DFT results

- Mg2Ge3O8(10-12) in P6_3mc, hexagonal: r2SCAN+U (remark: may be polar) surface energy per unit area 1.39 J m⁻²
- Mn4FeGa5 in P4/mmm, (203) surface: DFT-r2SCAN surface energy per unit area 1.45 J m⁻²